Computed values

| crystal | symmetry | system | method | reduction in step energy per period due to relaxation [meV] | broken-bond count per step-edge repeat length (terrace contribution subtracted, neighbour cut-off 2.94 Å) | translational period parallel to the ledge [Å] | step height h [Å] |
|---|---|---|---|---|---|---|---|
| Ni | Fm-3m | B step (close-packed, with a triangular microfacet) on the (111) surface, unreconstructed, one layer high, from the vicinal (553) surface with terraces 9.2 Å wide | PBEsol | 55 | 2 | 2.45 | 2.00 |